Simulation summary

[DFT (r2SCAN)] ZrCu2P2 in P-3m1: ρ = 6.05 g/cc, energy above the convex hull of competing phases = -79 meV/atom, crystal binding energy relative to isolated atoms = 4.83 eV/atom, DOS(E_F) = 0.11 per eV per atom
[r2SCAN+rVV10] AlAs₂Ca₃NaSe₂ in P2₁/c: ρ = 3.63 g/cc, energy above the convex hull of competing phases = 22 meV/atom, crystal binding energy relative to isolated atoms = 4.10 eV/atom
[DFT (r2SCAN)] Na2SrGeS4 in I-42m: ρ = 2.89 g/cc, energy above the convex hull of competing phases = 42 meV/atom, crystal binding energy relative to isolated atoms = 3.80 eV/atom [experiment: Na2SrGeS4 (trigonal, R3c): density = 2.998 g/cm³ (calculated from lattice parameters)]
[r2SCAN+rVV10] strontium scandium sulfide (SrSc₂S₄) in Cmcm: ρ = 3.37 g/cc, energy above the convex hull of competing phases = 27 meV/atom, crystal binding energy relative to isolated atoms = 5.55 eV/atom
[DFT (r2SCAN)] Na7Pr16InAlRu7O48 in P-1: ρ = 6.45 g/cc, energy above the convex hull of competing phases = 25 meV/atom
[r2SCAN+rVV10] sodium teflate in P1: ρ = 3.88 g/cc, energy above the convex hull of competing phases = 15 meV/atom, crystal binding energy relative to isolated atoms = 3.59 eV/atom
[DFT (r2SCAN)] intermetallic Pd₂Cu₃Hg₂ in Cmmm: ρ = 12.31 g/cc, energy above the convex hull of competing phases = 54 meV/atom, crystal binding energy relative to isolated atoms = 3.05 eV/atom, DOS(E_F) = 0.32 per eV per atom
[r2SCAN+rVV10] cesium gallium arsenide (Cs₈Ga₂₇As₁₉) in R3: ρ = 5.61 g/cc, energy above the convex hull of competing phases = -1 meV/atom, crystal binding energy relative to isolated atoms = 3.16 eV/atom
[r2SCAN+rVV10] Cd4Zn12S15 in I-43m: ρ = 4.55 g/cc, energy above the convex hull of competing phases = 22 meV/atom, crystal binding energy relative to isolated atoms = 3.20 eV/atom
[DFT (r2SCAN)] Sc2MoC2Cl in P63/mmc: ρ = 5.02 g/cc, energy above the convex hull of competing phases = 87 meV/atom, crystal binding energy relative to isolated atoms = 6.02 eV/atom, DOS(E_F) = 0.30 per eV per atom
[r2SCAN+rVV10] 2H-TaS2 in P63/mmc: ρ = 6.96 g/cc, energy above the convex hull of competing phases = -12 meV/atom, DOS(E_F) = 0.56 per eV per atom [experiment: density = 6.86 g/cm³ (hexagonal)]
[DFT (r2SCAN)] lithium platinum silicide (Li₂PtSi) in F4̄3m: ρ = 7.78 g/cc, energy above the convex hull of competing phases = 15 meV/atom, crystal binding energy relative to isolated atoms = 4.08 eV/atom, DOS(E_F) = 0.32 per eV per atom